Crystal; Symmetry; Method; Remark; Result
Ga4CaO7; C2/c; hybrid DFT (HSE06); -; "Nv*K* (electrons, HSE06) 1; me* (HSE06, lightest direction) 0.37 m0; largest principal electron effective mass (HSE06) 0.39 m0; min[E_CB2(k) − E_CB1(k)] for k near the CBM (HSE06) 2.84 eV; assured electron complexity factor (HSE06) 1; assured DOS mass md* for electrons from HSE06 0.38 m0"
Sr6Si2O9Te; Fm-3m; hybrid DFT (HSE06); -; "Nv*K* (electrons, HSE06) 1; me* (HSE06, lightest direction) 0.45 m0; largest principal electron effective mass (HSE06) 0.45 m0; min[E_CB2(k) − E_CB1(k)] for k near the CBM (HSE06) 0.26 eV; assured electron complexity factor (HSE06) 1; assured DOS mass md* for electrons from HSE06 0.41 m0"
Al2Be2MgN4; P-3m1; hybrid DFT (HSE06); -; "Nv*K* (electrons, HSE06) 6.1; me* (HSE06, lightest direction) 0.51 m0; largest principal electron effective mass (HSE06) 0.66 m0; min[E_CB2(k) − E_CB1(k)] for k near the CBM (HSE06) 0.21 eV; assured electron complexity factor (HSE06) 1.5; assured DOS mass md* for electrons from HSE06 0.59 m0"
zinc orthosilicate-III; Pnma; hybrid DFT (HSE06); -; "Nv*K* (electrons, HSE06) 1; me* (HSE06, lightest direction) 0.38 m0; largest principal electron effective mass (HSE06) 0.41 m0; min[E_CB2(k) − E_CB1(k)] for k near the CBM (HSE06) 1.68 eV; assured electron complexity factor (HSE06) 1; assured DOS mass md* for electrons from HSE06 0.39 m0"
BeSiN2; P-4m2; hybrid DFT (HSE06); -; "Nv*K* (electrons, HSE06) 1.9; me* (HSE06, lightest direction) 0.29 m0; largest principal electron effective mass (HSE06) 0.40 m0; min[E_CB2(k) − E_CB1(k)] for k near the CBM (HSE06) 0.01 eV; assured electron complexity factor (HSE06) 1.9; assured DOS mass md* for electrons from HSE06 0.54 m0"
Ruddlesden-Popper distrontium titanate; -; hybrid DFT (HSE06); -; "Nv*K* (electrons, HSE06) 4.9; me* (HSE06, lightest direction) 0.42 m0; min[E_CB2(k) − E_CB1(k)] for k near the CBM (HSE06) 0.84 eV; assured electron complexity factor (HSE06) 3.4; assured DOS mass md* for electrons from HSE06 1.38 m0; minimum direct CB1–CB2 splitting near the CBM (HSE06, up to 5 eV) 0.84 eV"
IrAl5Ga2O12; R3; hybrid DFT (HSE06); -; "Nv*K* (electrons, HSE06) 1; me* (HSE06, lightest direction) 0.39 m0; largest principal electron effective mass (HSE06) 0.42 m0; min[E_CB2(k) − E_CB1(k)] for k near the CBM (HSE06) 0.79 eV; assured electron complexity factor (HSE06) 1; assured DOS mass md* for electrons from HSE06 0.39 m0"
NdAgO2; R-3m; hybrid DFT (HSE06); without spin-orbit coupling; "Nv*K* (electrons, HSE06) 1; me* (HSE06, lightest direction) 0.41 m0; largest principal electron effective mass (HSE06) 0.84 m0; min[E_CB2(k) − E_CB1(k)] for k near the CBM (HSE06) 2.69 eV; assured electron complexity factor (HSE06) 1; assured DOS mass md* for electrons from HSE06 0.64 m0"